[HSE06] Nb2TaSiGe5 (C2), +2.4% biaxial strain in the (001) plane: volume = 16.3 Å³ per atom